Calculated properties

DFT-PBEsol run on Sr2Ga2Al [C2/m], (010) surface, 9.2 Å film finished: workfunction = 3.2 eV
hybrid DFT (HSE06) run on CuAgB2Se4 [#82] finished: calculated E_gap = 2.7 eV
hybrid DFT (HSE06) run on Ta2VFe [#225], (110)-oriented surface, film thickness 10.8 Å finished: DOS near EF (about ±0.2 eV) = 0.616 states/eV per atom
r²SCAN+D3(BJ) run on MgBeSn2As4 [#82], (100)-oriented surface, film thickness 5.8 Å finished: calculated Eg^dir = 0.703 eV
PET-MAD-S 1.6 (machine-learned potential) run on Sc2HfB6 [#191], neutral interstitial boron, relative to the pure elements, supercell of 27 atoms finished: formation energy E_f = 4.1 eV
DFT (LDA) run on ordered Zr0.5Ti0.5B2 [#191], (11-20)-oriented surface, film thickness 4.6 Å finished: workfunction = 4.5 eV
DFT (r2SCAN) run on Rh3CuAl2 [#123], neutral antisite copper on the rhodium sublattice (8-fold site), 24-atom simulation cell finished: mean outward displacement of first-shell atoms from the defect site = -0.011 Å, maximum host-atom displacement = 0.066 Å
DFT-PBEsol run on Ge2Te2S [#36], (100)-oriented surface, film thickness 7.7 Å finished: E_surf = 0.3 J/m^2
SCAN run on ordered Hf0.5Ti0.5Se2, nanosheet finished: VBM depth below vacuum = 5.6 eV
DFT-PBEsol run on Ru3Al2Si [#10] finished: DOS near EF (about ±0.4 eV) = 0.555 states/eV per atom
DFT (r2SCAN) run on L12 PdCu3, arsenic atom occupying a copper lattice site, 3.7% As doping finished: DOS near EF (about ±0.4 eV) = 0.303 states/eV per atom
optB88-vdW run on Sr2MgBi2 [#36], (110)-oriented surface, film thickness 14.1 Å finished: VBM depth below vacuum = 2.7 eV
r²SCAN+SOC run on HfTiWGe6 [#3], neutral hafnium vacancy, 36-atom simulation cell finished: DOS near EF (about ±0.4 eV) = 0.341 states/eV per atom
r²SCAN+SOC run on In4GaTe4Se [#44] finished: DOS near EF (about ±0.4 eV) = 0.414 states/eV per atom
DFT (r2SCAN) run on VPO4F [C2/c], neutral V vacancy, 28-atom cell finished: mean outward displacement of first-shell atoms from the defect site = 0.160 Å, maximum host-atom displacement = 0.439 Å
hybrid DFT (HSE06) run on CaLaCuSe2Te [Cmcm], neutral Ca vacancy, 36-atom cell, from the pure elements (remark: doubtful: it includes the strain energy of another functional's geometry) finished: formation energy E_f = 5.6 eV